[PBEsol+SOC] Ca3VN3 in Cmcm, Cd_V center, 1 in 4: net spin magnetization integrated over the cell = 0.998 μ_B, highest spin moment of any atom = 0.388 μ_B, magnitude of the largest atomic orbital magnetic moment = 0.006 μ_B